Calculated properties

| formula | space group | system | method | DOS near E_F (about ±0.2 eV) [states/eV per atom] |
|---|---|---|---|---|
| La3IrNi2Pb3 | P-62m | -0.75% biaxial strain in the (0001) plane | LAK | 0.443 |